Simulation summary

Formula, Symmetry, System, Method, Lowest ω_opt(Γ) (< 0 if imaginary) [1/cm], Average lattice thermal conductivity at room temperature [W m-1 K-1], Phonon thermal conductivity κph in the plane normal to c at room temperature [W m-1 K-1], Lattice thermal conductivity in the c direction at room temperature [W m-1 K-1], Tr(κL)/3 at room temperature with zero isotopic mass variance [W m-1 K-1]
Al3PAsSb, P3m1, +2.4% biaxial strain in the (11-20) plane, r2SCAN, 60.88, 33.02, 38.53, 21.99, 33.72